Calculated properties

Task: estimate the r²SCAN+rVV10//rev-vdW-DF2 result for the elementary step (CH₃)₂NNH₂* + * → N(CH₃)₂* + NH₂* on Pt(111) (remark: not checked against measurements).
Answer: ΔE of reaction with adsorbates at infinite separation -0.56 eV